DFT (r2SCAN) predicts that GaIn2Sb3 in Imm2 has a V/N of 33.0 Å3/atom. revPBE predicts that InAgRbCsCl6 in F-43m has a VRH shear modulus G of 8.03 GPa, a VRH Young's modulus of 21.44 GPa, a maximum zone-centre phonon frequency ω_max of the modelled cell of 246.7 cm^-1, a ν_VRH of 0.335, a polycrystalline P-wave velocity of 3.087 km/s and a polycrystalline transverse sound velocity of 1.538 km/s. r2SCAN+rVV10 predicts that Bi substituting for Ti in Li2TiF6 in P42/mnm (1 in 4) has a total magnetization of the cell of 1 μ_B and a largest local spin magnetic moment μ_spin of 0.140 μ_B. r2SCAN+rVV10 gives a nanosheet of ordered In0.75Ga0.25Te in Pm (3 monolayers) (remark: doubtful) an electron affinity (EA) of 4.25 eV. DFT (LDA) gives MoCrSi2 in P21 a net spin moment of 0.25 μ_B/atom. DFT (LDA) predicts that a neutral O vacancy (site 5 of 8) in Sn4Si3GeO16 in Imm2 (24 atoms per supercell) has a calculated largest energy gap near the Fermi level of 2.278 eV and a calculated ε(lowest unoccupied) − ε(highest occupied) of 2.278 eV. HSE06@PBE predicts that Zr2SrBaO6 in I-42m has a calculated band gap of 5.33 eV. DFT-PBE predicts that a film, in (10-10) orientation, of Mg2Ca (about 11 Å thick, with strontium in place of the outermost calcium) has a calculated band gap of 0.00 eV. DFT (LDA) predicts that Si substituting for Bi in In2GaP2Bi in P3m1 (1 in 4) (remark: doubtful: it includes the strain energy of another functional's geometry) has an energy of substitution of -0.09 eV. rVV10 gives Pb3Sn2Ge3Te2Se6 in Cm a V/N of 29.4 Å3/atom. hybrid DFT (HSE06) gives the (010) surface of MgCdZn2S4 in Cm (9.8 Å film) a calculated min. direct gap of 3.555 eV. PBEsol+D3(BJ) gives a Pb-on-In substitution (site 2 of 2) in ordered In0.4Ga0.6As in Cm (1 out of 6) (remark: doubtful: it includes the strain energy of another functional's geometry) an energy of substitution of 1.34 eV. hybrid DFT (HSE06) predicts that NaLiS2 in P3m1 has a calculated largest energy gap near the Fermi level of 2.146 eV and a calculated ε(lowest unoccupied) − ε(highest occupied) of 2.146 eV. DFT-PBE predicts that Sn2SiGeO8 in Pm has a directional harmonic mean hole mass ⟨1/mh*⟩⁻¹ of 1.896 m_e and a ΔE_mix vs. Pmn21 SnSiO4 and Pmn21 SnGeO4 of 3.805 meV per atom. PET-OMAD-S (machine-learned potential) gives ordered Sc0.8In0.2N in I4/mmm a V/N of 11.4 Å3/atom. DFT (LDA) gives a (11-20) slab of ordered ZnS0.5Se0.5 in P3m1 (slab thickness = 3.8 Å) an average nearest-neighbour interatomic distance of 2.256 Å, a film thickness measured between the outermost atomic centers of 2.470 Å and a shortest interatomic distance of 2.207 Å.